Computed values

Calculations on an Al atom (bonded to 4 Cl) of intact adsorbed Al2Cl6 on hydroxylated α-Al2O3(0001), with 15.3 bridging OH per nm² (coverage 0.73 per nm²) with r2SCAN ΔSCF on r2SCAN+rVV10 geometries (remark: its lab check passed, but had no case like this; partly dissociated, with a bond stretched by over 18%) yield a core-level Al 2p3/2 binding-energy shift (relative to the substrate's own line) of 1.23 eV, an initial-state part of the Al 2p3/2 shift (relative to the substrate's own line) of 1.18 eV and a final-state (screening) part of the Al 2p3/2 shift (relative to the substrate's own line) of 0.05 eV. With HSE06 ΔSCF on r2SCAN+rVV10 geometries, we obtain for a surface Al atom (bonded to 3 N; 1.9 Å below the adsorbate-free surface's top heavy atom) beside intact adsorbed ZnEt2 on AlN(0001) with a 3:4 ratio of adsorbed F to top-layer Al (adsorbed at a surface density of 1.00 × 10¹⁴ per cm²) (remark: its lab check passed, but had no case like this; the slab has an unscreened polarization field; the slab's own field lowers the top's lines by roughly 0.55 eV against the substrate's; at best metastable, as a reacted form is lower; a bond of the surface opens) a core-level Al 2p3/2 binding-energy shift (relative to the substrate's own line) of 0.75 eV.